DFT results

| Compound | Symmetry | Theory | Result |
|---|---|---|---|
| cubic Ge10Te3 | Im-3, no. 204 | r2SCAN+rVV10 | total magnetic moment per atom 0.0 μB per atom |
| tetragonal AlReSi | P4/nmm, no. 129 | r2SCAN | ΔEf -0.5 eV/atom |